Calculated properties

[HSE06 hybrid DFT] CsRb2CrF6 (cesium rubidium chromium fluoride) [Fm-3m]: net magnetization = 0.3 μB/atom
[HSE12] Sr2NiO3Cl, (100)-oriented slab, about 8 Å thick, with Mn for the outermost Ni: net magnetization = 0.4 μB/atom